Calculated properties

## reaction Ru(cymene)(chd)* → Ru(cyclo[CH2CHCHCHCHCH])(cymene)* + H* on Ru(10-15) precovered with 5.9 O per nm², 1.69 nm² cell, chd: 1,3-cyclohexadiene, cymene: p-cymene
optB88-vdW//rev-vdW-DF2 results
remark: the same calculation in rev-vdW-DF2 missed its lab check on clean surfaces' barriers; the barrier may be far too high, as the path may not begin at the reactant's lowest pose; the layer rearranges into a higher form than its reference, and a lower one may exist; the search may have missed a lower arrangement of the layer
ETS relative to the gas-phase reactant: -2.60 eV

## AlH3(N(CH3)3) adsorbed on Al/Rh-terminated RhAl(110) precovered with 15.8 Al per nm², 1.01 nm² cell
RPBE//rev-vdW-DF2 results
remark: the same calculation in rev-vdW-DF2 missed its lab check on clean surfaces; the surface itself rearranges; an adsorbed state may be short-lived
surface binding energy of the adsorbate, Eb (negative if bound): -0.48 eV

## gaseous Co(acac)(CO), name: (acetylacetonato)(carbonyl)cobalt
PBE0-D3(BJ)//ωB97X-D3(BJ) results
remark: the singlet is spin-contaminated, so the true gap is probably about twice this
electronic energy of the singlet state with respect to the triplet state: 0.55 eV

## H interstitial in amorphous Sn-Zn-O (Sn:Zn = 1:1), mean over samples
DD-PBE0 results
remark: a learned potential made the glass; not checked against measurements; some of its traps are shallow in r2SCAN, and may ionise in a larger cell
EC − ε(+1/-1) with each charge state at its lowest-energy site: -0.24 eV